DFT results

Compound, Symmetry, Case, Functional, Remark, Highest zone-center phonon [cm⁻¹], lab value
MoS5Se3W3, P3m1, +1.6% uniaxial deformation along [11-20], r²SCAN+D3(BJ), without LO-TO splitting, 463, -
MgHfF6, Fm-3m, -, DFT (LDA), without LO-TO splitting, 704, -
thoreaulite (O6SnTa2), -, -, DFT-PBEsol, without LO-TO splitting, 903, -
Ta-Nb-Ru-Co compound TaNbRu4Co2, I4/mmm, -, SevenNet-0 (machine-learned potential), without LO-TO splitting, 211, -
ordered Mg0.5Zn1.5Pd, P6/mmm, -, DFT-HSE06, without LO-TO splitting, 278, -
Na2Cu2SSe, Amm2, -, r²SCAN+D3(BJ)-ATM, without LO-TO splitting, 426, -
Ga4Al3NP6, R3m, -, DFT-r2SCAN, without LO-TO splitting, 612, -
AsGa2In2Sb3, Pmm2, -, DFT-r2SCAN, without LO-TO splitting, 225, -
Ta-Ni compound Ta4Ni3, P6/mmm, -, EAM (force field), without LO-TO splitting, 337, -
AlGa2InSe3Te, Cm, -0.8% equibiaxial strain in (100), r²SCAN+D3(BJ), without LO-TO splitting, 381, -
copper cadmium arsenide (CuCdAs), P63mc, -, PET-MAD-S 1.6 (machine-learned potential), without LO-TO splitting, 202, -
Cd7S6Se, R3m, -, DFT-r2SCAN, without LO-TO splitting, 294, -
hafnium vanadium nitride (Hf2V2N3), I4/mmm, -, MACE-MPA-0 (machine-learned potential), without LO-TO splitting, 713, -
magnesium telluride, F-43m, -, DFT (LDA), without LO-TO splitting, 245, "MgTe (phase not stated): zone-centre TO phonon 235 cm⁻¹ (300 K, Raman spectroscopy)"
RbCsMgBrCl3, I4mm, +3% biaxial strain in the (001) plane, PET-OMAD-S (machine-learned potential), without LO-TO splitting, 292, -
ordered Sn0.1Si0.3Ge0.6, Cm, [010]–[100] shear strain: +3.38%, SevenNet-0 (machine-learned potential), without LO-TO splitting, 336, -